TaBr2Cl2 in Immm by r²SCAN+rVV10 -> mean Bader atomic volume of tantalum 12.7 Å^3, mean Bader atomic volume of bromine 31.2 Å^3, mean Bader atomic volume of chlorine 28.8 Å^3
MgRu2Si2 in P4/mbm by DFT-r2SCAN -> mean Bader atomic volume of magnesium 5.5 Å^3, mean Bader atomic volume of ruthenium 19.3 Å^3, mean Bader atomic volume of silicon 12.4 Å^3
Pd5CuIn2 in Pbam by DFT-r2SCAN -> mean Bader atomic volume of palladium 16.8 Å^3, mean Bader atomic volume of copper 12.1 Å^3, mean Bader atomic volume of indium 14.6 Å^3
RbK2InCl4 in P2/m by r²SCAN+rVV10 -> mean Bader atomic volume of rubidium 27.9 Å^3, mean Bader atomic volume of potassium 21.3 Å^3, mean Bader atomic volume of indium 32.4 Å^3, mean Bader atomic volume of chlorine 37.8 Å^3
Sc2ZrZnC in P4/mmm by DFT-r2SCAN -> mean Bader atomic volume of scandium 11.9 Å^3, mean Bader atomic volume of zirconium 17.4 Å^3, mean Bader atomic volume of zinc 32.5 Å^3, mean Bader atomic volume of carbon 16.6 Å^3
C3H6N10O in P21/c by r²SCAN+rVV10 -> mean Bader atomic volume of carbon 5.2 Å^3, mean Bader atomic volume of hydrogen 2.6 Å^3, mean Bader atomic volume of oxygen 15.0 Å^3, mean Bader atomic volume of nitrogen 14.3 Å^3
Ca8Cu3In4N5 in Immm by DFT-r2SCAN -> mean Bader atomic volume of calcium 14.0 Å^3, mean Bader atomic volume of copper 18.2 Å^3, mean Bader atomic volume of indium 34.4 Å^3, mean Bader atomic volume of nitrogen 17.2 Å^3
HfCoP in P21/m by DFT-r2SCAN -> mean Bader atomic volume of hafnium 12.3 Å^3, mean Bader atomic volume of cobalt 11.7 Å^3, mean Bader atomic volume of phosphorus 16.2 Å^3